Simulation summary

monoclinic HfO2 (space group P21/c), Mg on Hf's site, net spin 0 μB at charge 0 and 1 μB at charge -1 | HISS (remark: one charge is never the lowest (negative U); the carrier changes its orbital on the way; one vibration describes it poorly; from an extrapolated curve; such barriers missed their lab check, and real ones can be far lower) | classical capture barrier from the configuration-coordinate curves (electron capture at charge 0): 0.02 eV | Marcus capture barrier (electron capture at charge 0): 0.01 eV